DFT results

compound, system, functional, result
the intermediate in the aqueous cleavage of the In-O bond of In(OH)2(H2O)-OIn(OH)2(H2O) (a cluster model of In2O3) by F⁻, "3 further explicit waters, etchant at 1 mol/L, a path on which the metal first binds the new group; at this point: with the bond whole and a new group other than water on the metal", ωB97M-V/SMD//B3LYP-D4, Wiberg bond index (WBI) for the In-O bond to the departing group 0.40; charge of the central In in Knizia's intrinsic atomic orbital scheme 1.60 e; partial charge on the leaving oxygen from intrinsic atomic orbital analysis -0.91 e; In-F Wiberg bond order (new bond) 0.37
"second transition state in the aqueous cleavage of the In-O bond of In(OH)2(H2O)-OSn(OH)3 (a cluster model of an oxide of In, Ga, Zn or Sn, such as IGZO or ITO) by HF with H3O⁺", "3 further explicit waters, etchant at 1 mol/L, its parts already together, a path on which the metal first binds the new group; at this point: In-O breaks", ωB97M-V/SMD//B3LYP-D4, Wiberg bond index (WBI) for the In-O bond to the departing group 0.06; charge of the central In in Knizia's intrinsic atomic orbital scheme 1.72 e; partial charge on the leaving oxygen from intrinsic atomic orbital analysis -0.87 e
first transition state in the aqueous cleavage of the In-O bond of In(OH)2(H2O)-OSi(OH)3 (a cluster model of a silicate of In) by HF, "3 further explicit waters, etchant at 1 mol/L, a path on which the metal first binds the new group; at this point: In-F forms", ωB97M-V/SMD//B3LYP-D4, Wiberg bond index (WBI) for the In-O bond to the departing group 0.52; charge of the central In in Knizia's intrinsic atomic orbital scheme 1.61 e; partial charge on the leaving oxygen from intrinsic atomic orbital analysis -1.07 e; forming-bond In–F Wiberg index 0.11
second intermediate in the aqueous cleavage of the In-O bond of In(OH)2(H2O)-OSi(OH)3 (a cluster model of a silicate of In) by F⁻, "3 further explicit waters, etchant at 1 mol/L, a path on which the metal first binds the new group; at this point: with the bond whole and a new group other than water on the metal", ωB97M-V/SMD//B3LYP-D4, Wiberg bond index (WBI) for the In-O bond to the departing group 0.21; charge of the central In in Knizia's intrinsic atomic orbital scheme 1.60 e; partial charge on the leaving oxygen from intrinsic atomic orbital analysis -0.89 e; In-F Wiberg bond order (new bond) 0.42
"intermediate in the aqueous cleavage of the In-O bond of In(OH)2(H2O)-OGa(OH)2(H2O) (a cluster model of an oxide of In, Ga, Zn or Sn, such as IGZO or ITO) by F⁻", "3 further explicit waters, etchant at 1 mol/L, a path on which the metal first binds the new group; at this point: with the bond whole and a new group other than water on the metal", ωB97M-V/SMD//B3LYP-D4, Wiberg bond index (WBI) for the In-O bond to the departing group 0.29; charge of the central In in Knizia's intrinsic atomic orbital scheme 1.57 e; partial charge on the leaving oxygen from intrinsic atomic orbital analysis -0.86 e; In-F Wiberg bond order (new bond) 0.42
second TS of F⁻-induced In–O bond scission in aqueous In(OH)F(H2O)-OIn(OH)2(H2O) (a molecular model of In2O3), "3 further explicit waters, etchant at 1 mol/L, a path on which the metal first binds the new group; at this point: In-O breaks", ωB97M-V/SMD//B3LYP-D4, Wiberg bond index (WBI) for the In-O bond to the departing group 0.07; charge of the central In in Knizia's intrinsic atomic orbital scheme 1.61 e; partial charge on the leaving oxygen from intrinsic atomic orbital analysis -1.00 e
first transition state in the aqueous cleavage of the In-O bond of [In(OH)3-OSi(OH)3]⁻ (a cluster model of a silicate of In) by H2O2 (keeping its O-O bond), "3 further explicit waters, etchant at 1 mol/L, a path on which the metal first binds the new group; at this point: In-O forms", ωB97M-V/SMD//B3LYP-D4, Wiberg bond index (WBI) for the In-O bond to the departing group 0.45; charge of the central In in Knizia's intrinsic atomic orbital scheme 1.58 e; partial charge on the leaving oxygen from intrinsic atomic orbital analysis -1.05 e; forming-bond In–O Wiberg index 0.08